Q: What does PBEsol give for the (100) surface of WVO4 in Pmn21 (7.0 Å film) (remark: doubtful)?
A: The surface energy is 1.59 J/m2.

Q: What does r2SCAN+SOC give for the CdZn2Te3(100) surface in Cmc2_1, #36 (6.6 Å thick layer) (remark: doubtful: it includes the strain energy of another functional's geometry)?
A: The surface energy is 0.27 J/m2.

Q: What does PET-MAD-S 1.6 (machine-learned potential) give for the Sc2HfIr3(110) surface in P4/mmm, #123 (8.8 Å thick layer)?
A: The surface energy is 2.04 J/m2.

Q: What does CHGNet 0.3.0 (machine-learned potential) give for the (100) surface of hashemite (BaCrO4) (9.0 Å thick layer)?
A: The surface energy is 0.30 J/m2.

Q: What does HSE06 give for the V4Pd(100) surface in Fmmm, #69 (10.7 Å thick layer) (remark: doubtful: it includes the strain energy of another functional's geometry)?
A: The surface energy is 2.49 J/m2.

Q: What does PBEsol give for the (11-20) surface of Zr6AlN in R-3 (8.4 Å film)?
A: The surface energy is 1.90 J/m2.

Q: What does PBEsol give for the ScPtIn2(100) surface in I4/mmm, #139 (11.2 Å thick layer)?
A: The surface energy is 1.03 J/m2.

Q: What does HSE06 give for the CaScSe2(11-20) surface in R-3m, #166 (5.9 Å thick layer) (remark: doubtful: it includes the strain energy of another functional's geometry)?
A: The surface energy is 0.82 J/m2.

Q: What does PBEsol give for the Fr2NbBr6(110) surface in Fm-3m, #225 (7.6 Å thick layer)?
A: The surface energy is 0.09 J/m2.

Q: What does PBEsol give for the MgZn4Se5(100) surface in I-4, #82 (9.0 Å thick layer)?
A: The surface energy is 0.77 J/m2.

Task: estimate the PBEsol+D3 result for the CsCO3(11-20) surface in R-3c, #167 (5.9 Å thick layer) (remark: doubtful: it includes the strain energy of another functional's geometry).
Answer: surface energy 0.24 J/m2

Q: What does PET-OMAD-S (machine-learned potential) give for the Sc2Pd2Ag(100) surface in P4/mbm, #127 (7.3 Å thick layer)?
A: The surface energy is 1.51 J/m2.